F diffusing along the (11-24)[1-100] STGB of hcp Ru was studied in PBEsol (remark: the same calculation in r2SCAN missed its lab check), where its energy of the segregated solute minus that at its most stable site in bulk Ru equals -1.96 eV. Ta diffusion along the coincidence interface of Ru(0001) with Ta-terminated WC-type TaN(0001) (matched at 16:13 surface cells, rotated by 13.9°, TaN strained by 2.2% and 2.2%) was studied in r²SCAN (remark: this method missed its lab check; an idealized interface; metastable, as the host can rebuild around the defect), where its energy of the segregated solute minus that at its most stable site in bulk Ru equals -0.21 eV. Within RPBE, O diffusion along the coincidence-site-lattice interface between Ru(0001) and Ti-terminated TiN(111) (matched at 16:13 surface cells, rotated by 13.9°, TiN strained by 0.3% and 0.3%) (remark: the same calculation in r2SCAN missed its lab check; an idealized interface) is found to have an energy of the segregated solute minus that at its most stable site in bulk Ru of -3.43 eV.